Computed values

At the TASK level, a v_O⁰ center (2-fold site) in glaserite-type K3ScV2O8 (42 atoms per supercell) shows a M_tot per cell of 2 μB and a maximum local spin moment of 1.667 μB.